* tetragonal Ni2CuIn (P4/mmm): optB86b-vdW D(E) averaged from about 0.4 eV below to about 0.4 eV above E_F 0.501 states/eV per atom
* monoclinic Nb5Ge (P2/m): vdW-DF-cx D(E) averaged from about 0.4 eV below to about 0.4 eV above E_F 0.862 states/eV per atom
* Nb10FeRe (I4/mmm): DFT (LDA) D(E) averaged from about 0.4 eV below to about 0.4 eV above E_F 0.982 states/eV per atom, spin polarisation of the electronic states near the Fermi level 2.55 %, max. atomic spin moment m_s 0.931 μ_B
* trigonal Ta2TiCo9 (P-3m1), +3% (0001) biaxial strain, out-of-plane dimension fixed: DFT (LDA) D(E) averaged from about 0.4 eV below to about 0.4 eV above E_F 1.394 states/eV per atom
* cubic MgMo2O4 (Fd-3m), at 12 gigapascals: hybrid DFT (HSE06) D(E) averaged from about 0.4 eV below to about 0.4 eV above E_F 0.311 states/eV per atom
* NbCr2 (I41/amd): MS-PBEl D(E) averaged from about 0.4 eV below to about 0.4 eV above E_F 1.033 states/eV per atom
* trigonal BaSi2 (P-3m1): DFT (PBEsol) D(E) averaged from about 0.4 eV below to about 0.4 eV above E_F 0.369 states/eV per atom
* Hf3Zr3C (P1): BEEF-vdW D(E) averaged from about 0.4 eV below to about 0.4 eV above E_F 0.927 states/eV per atom, excess enthalpy over a mechanical mixture of P-31m Hf6C and P-31m Zr6C 1.034 meV atom⁻¹